First-principles data

At the DD-PBE0 on HSE06 geometries level, a substitutional Mn atom (Mn_Si) in diamond cubic silicon (Fd-3m) (charge -1, spin 2, about Cs symmetry, nucleus: Si with 4 Si at 2.33 to 2.36 Å, 3.89 Å from the atom with the most spin, mean of 2 alike) (remark: may be spin-contaminated) shows a Voronoi spin population of the atom of 0.017 electrons. At the DD-PBE0 on HSE06 geometries level, the O vacancy next to In on the Hf site (V_O–In_Hf) in baddeleyite-type hafnium oxide (charge 0, spin 1/2, on the O site with 3 Hf at a mean 2.08 Å, about C1 symmetry, nucleus: Hf with 6 O at 2.03 to 2.16 Å, 3.86 Å from the atom with the most spin) (remark: this charge is never the stable one) shows a Voronoi spin population of the atom of 0.119 electrons. According to PBEsol on HSE06 geometries, F on C's site next to N on C's site in 4H-SiC (P63mc) (4H polytype, charge -1, spin 1/2, on the hexagonal site of C and the quasi-cubic site of C, about C1 symmetry, nucleus: Si with 3 C at 1.89 to 1.94 Å, 2.97 Å from the atom with the most spin) has a Voronoi spin population of the atom of 0.149 electrons. According to r2SCAN on HSE06 geometries, Sb on Si's site in α-quartz SiO2 (P3221) (charge 0, spin 1/2, about C1 symmetry, nucleus: Si with 4 O at 1.60 to 1.63 Å, 3.08 Å from the atom with the most spin) has a Voronoi spin population of the atom of 0.000 electrons. According to PBEsol on HSE06 geometries, P on the Si site next to C on the Si site (P_Si–C_Si) in β-silicon nitride (charge 0, spin 1/2, about C1 symmetry, nucleus: P with 4 N at 1.54 to 1.69 Å, part of the defect, 3.36 Å from the atom with the most spin) has a Voronoi spin population of the atom of 0.006 electrons. According to PBEsol on HSE06 geometries, C at an interstitial site (C_i) in zinc-blende Si0.5Ge0.5 (an ordered alloy, charge +1, spin 1/2, about C2v symmetry, nucleus: Si with 1 C at 1.84 Å and 3 Ge at 2.38 to 2.52 Å, 1.84 Å from the atom with the most spin, mean of 2 alike) (remark: sensitive to the k-mesh) has a Voronoi spin population of the atom of 0.016 electrons.